DFT results

Zn₃In₂ (R3̄m) / DFT (PBEsol) / bulk modulus K 51 GPa
NiAs-type scandium monotelluride (P6₃/mmc) / DFT (PBEsol) / bulk modulus K 70 GPa
Al4As3P (P-43m) / GFN1-xTB (tight binding) / bulk modulus K 69 GPa
ZrNb₃C₄ (Pm3̄m) / PET-OMAD-S (machine-learned potential) / bulk modulus K 261 GPa